{"formula": "RbAuSeS2", "sg": "C2/c", "case": "(110) surface, 10.9 Å film", "xc": "r2SCAN meta-GGA", "electron affinity [eV]": 3.44}
{"formula": "B4CO4(110) surface", "sg": "I-4", "case": "16.1 Å slab", "xc": "DFT-LDA", "electron affinity [eV]": 3.27}
{"formula": "Ca2Pb", "sg": "Pnma", "case": "(100) surface, 14.7 Å film", "xc": "HSE06 hybrid DFT", "electron affinity [eV]": 2.30}
{"formula": "double perovskite CaBa2TeO6(110) surface", "case": "11.8 Å slab", "xc": "r2SCAN+SOC", "electron affinity [eV]": 2.47}
{"formula": "MgSnGe2O6", "sg": "C2/c", "case": "(001) surface, 10.7 Å film", "xc": "HISS", "electron affinity [eV]": 2.68}
{"formula": "Bi2Ge2O7(110) surface", "sg": "C2/m", "case": "17.0 Å slab", "xc": "DFT-LDA", "electron affinity [eV]": 4.30}
{"formula": "Sr2CdSb2", "sg": "Cmc21", "case": "(110) surface, 9.1 Å film", "xc": "r2SCAN meta-GGA", "electron affinity [eV]": 2.16}
{"formula": "SrSO3 (strontium sulfite)", "sg": "P21/m", "case": "(010) face, 7.9 Å slab", "xc": "HSE06@PBE", "electron affinity [eV]": 1.41}
{"formula": "NiAs-type MgTe", "sg": "P63/mmc", "case": "(11-20) surface, 12.5 Å film", "xc": "HSE06 hybrid DFT", "electron affinity [eV]": 3.84}
{"formula": "hexagonal barium bromide(10-10) surface", "case": "14.6 Å slab", "xc": "GGA-PBEsol", "electron affinity [eV]": 2.59}
{"formula": "BiSbSeTe2", "case": "sheet", "xc": "r2SCAN meta-GGA", "remark": "doubtful", "electron affinity [eV]": 4.41}
{"formula": "Ga4P3Sb", "sg": "I-42m", "case": "(100) surface, 11.2 Å film", "xc": "GGA-PBEsol", "electron affinity [eV]": 4.53}
{"formula": "LiRbGeF6(11-20) surface", "sg": "P312", "case": "10.4 Å slab", "xc": "PBEsol+D3", "electron affinity [eV]": 3.43}
{"formula": "HfSeTe", "sg": "Cm", "case": "sheet, 2 layers", "xc": "HISS", "remark": "doubtful: this k-mesh is coarse for a metal", "electron affinity [eV]": 4.79}
{"formula": "Ga2NP", "sg": "Pmc21", "case": "(110) surface, 9.1 Å film", "xc": "r2SCAN+D3(BJ)-ATM", "electron affinity [eV]": 3.79}
{"formula": "RhLiRbF6(11-20) surface", "sg": "P312", "case": "10.5 Å slab", "xc": "r2SCAN meta-GGA", "electron affinity [eV]": 6.84}
{"formula": "Sn2SSe", "sg": "Pmc21", "case": "two-dimensional crystal, number of layers: 3", "xc": "HSE06@PBE", "remark": "doubtful", "electron affinity [eV]": 3.52}
{"formula": "SnGeO4(001) surface", "sg": "C2/m", "case": "7.4 Å slab", "xc": "HSE06 hybrid DFT", "electron affinity [eV]": 5.22}
{"formula": "ZnLaPO(101) surface", "sg": "P4/nmm", "case": "10.9 Å slab", "xc": "AM05", "electron affinity [eV]": 1.59}
{"formula": "TiSnO3(010) surface", "sg": "P21/m", "case": "7.5 Å slab", "xc": "r2SCAN meta-GGA", "electron affinity [eV]": 3.24}
{"formula": "BaNiAuP", "sg": "P4/nmm", "case": "(101) surface, 3.7 Å film", "xc": "HSE06 hybrid DFT", "remark": "doubtful: this k-mesh is coarse for a metal", "electron affinity [eV]": 3.95}
{"formula": "In2Cd2O5(11-20) surface", "sg": "R3m", "case": "7.1 Å slab", "xc": "HSE06 hybrid DFT", "electron affinity [eV]": 4.59}
{"formula": "CsMgI3 (cesium magnesium iodide)", "sg": "P63/mmc", "case": "(10-10) face, 7.0 Å slab", "xc": "r2SCAN+D4", "electron affinity [eV]": 1.36}
{"formula": "LaFI2", "case": "sheet", "xc": "HSE06 hybrid DFT", "electron affinity [eV]": 3.32}
{"formula": "AgYOSe(11-20) surface", "sg": "R-3m", "case": "7.9 Å slab", "xc": "DFT-LDA", "electron affinity [eV]": 4.13}
{"formula": "BeSrSbH(11-20) surface", "sg": "P3m1", "case": "12.6 Å slab", "xc": "MS-PBEl", "electron affinity [eV]": 2.81}
{"formula": "CsGaSe2", "sg": "C2/c", "case": "(001) surface, 11.3 Å film", "xc": "DFT-LDA", "electron affinity [eV]": 2.83}
{"formula": "Y2OBr2", "sg": "C2/m", "case": "two-dimensional crystal, layer count 1", "xc": "HISS+SOC", "remark": "doubtful: this k-mesh is coarse for a metal", "electron affinity [eV]": 3.98}
{"formula": "Zr2Se3Te", "case": "two-dimensional crystal", "xc": "HISS+SOC", "electron affinity [eV]": 4.90}
{"formula": "Mg4SeTe3(11-20) surface", "sg": "R3m", "case": "6.7 Å slab", "xc": "r2SCAN meta-GGA", "electron affinity [eV]": 3.10}
{"formula": "ZrSn2Se6", "case": "sheet", "xc": "r2SCAN meta-GGA", "electron affinity [eV]": 5.81}
{"formula": "AcLi2BS4(100) surface", "sg": "I-42m", "case": "12.6 Å slab", "xc": "GGA-PBEsol", "electron affinity [eV]": 4.08}